Simulation summary

(101) surface of α-cristobalite SiO2 with 4.9 Q³ silanols/nm², band of the antisymmetric C-H stretch of CH3 bonded to C (2 modes per cell) at the reacting site after the step O-MoCl4* + AlEt3 → O-MoEtCl3* + AlEt2Cl (earlier: MoCl5 binds at O-H and loses Cl as HCl), 1.6 nm² supercell / rev-vdW-DF2 (remark: such values missed their lab check in r2SCAN+rVV10; the product may have lower forms) / harmonic vibrational frequency (intensity-weighted average): 2996 cm⁻¹